Q: What does DFT-r2SCAN give for Gd2AlSbO7 (#74)?
A: The computed band-gap energy is 3.32 eV.

Task: estimate the r2SCAN+rVV10 result for LiWAs (#216).
Answer: volume per atom 16.4 Å3/atom

Task: estimate the r2SCAN+rVV10 result for Ca2ZrNbO6 (#14).
Answer: maximum directional plasma frequency ωp,max 0.64 eV

Task: estimate the r2SCAN+U result for Mn3H2F8 (#12) (remark: the magnetic order is undecided).
Answer: largest atom-resolved magnetic moment 4.26 μ_B, net magnetization 0.38 T and energy change from FM to the most stable non-FM ordering -12 meV per magnetic atom

Q: What does DFT-HSE06 give for cubic barium difluoride (#225)?
A: The computed direct band gap is 8.87 eV and the computed electronic band gap Eg with SOC included is 8.74 eV.
Experiment gives it a smallest direct gap of 11.0 eV (fluorite, single crystal, Γ15-Γ1 interband transition, above exciton peak, reflection spectra) and a band gap of 10.59 eV.

Q: What does r2SCAN+rVV10 give for the (10-10) surface of MgZn4Te5 (P3m1)?
A: The γ_surf is 0.39 J/m^2.

Q: What does DFT-r2SCAN give for MnNi4Ga3 (#166)?
A: The bulk modulus B0 is 170 GPa.

Task: estimate the DFT-r2SCAN result for IrOs2Te6 (#61).
Answer: computed band-gap energy 0.00 eV

Task: estimate the r2SCAN+rVV10 result for TiTe (P63/mmc).
Answer: enthalpy of formation -0.78 eV atom⁻¹

Q: What does Meep, on r2SCAN with the gap of HSE06 give for lead hafnium oxide (#161)?
A: The metalens zone efficiency at 365 nm is 86 %.

Task: estimate the r2SCAN+U result for Mg4NiO5 (C2/m) (remark: the magnetic order is undecided).
Answer: magnetic moment 0.20 μB/atom

Task: estimate the DFT-r2SCAN result for TlBaLaSc2Se2S4 (Cmmm).
Answer: enthalpy of formation -2.02 eV atom⁻¹

Task: estimate the DFT-r2SCAN result for Mg14CdZnO16 (P4/mmm).
Answer: shear elastic modulus 119 GPa and Young's modulus E 289 GPa

Task: estimate the DFT-r2SCAN result for Ti3TaRe4 (Im-3m).
Answer: enthalpy of formation -0.47 eV atom⁻¹

Task: estimate the DFT-r2SCAN result for TbInF4 (#8) (remark: 4f levels left out).
Answer: computed direct band gap 2.70 eV

Task: estimate the DFT-HSE06 result for CsLu(SeO3)Br2 (#14).
Answer: volume per atom 26.8 Å3/atom